Simulation summary

According to HSE06+BSE, Br4Si (space group I-43m) has a binding energy of the lowest direct exciton of 2.229 eV, an energy of the lowest bright exciton of 4.243 eV and a refractive index at 589 nm with excitons of 1.759.

According to HSE06+BSE, CaGe2O7Ti (space group C2) (biaxial ε∥ = -1%, (001) plane) has a binding energy of the lowest direct exciton of 1.183 eV, an energy of the lowest bright exciton of 4.002 eV and a refractive index at 589 nm with excitons of 2.098.

According to HSE06+BSE, C4H8N10O8 (space group P-1) (biaxial ε∥ = -1.6%, (010) plane) has a binding energy of the lowest direct exciton of 2.103 eV and an energy of the lowest bright exciton of 2.181 eV.

At the HSE06+BSE level, Al2Ga2N5Sc (space group I-4m2) (biaxial ε∥ = +1%, (001) plane) shows a binding energy of the lowest direct exciton of 0.296 eV and a refractive index at 589 nm with excitons of 2.347.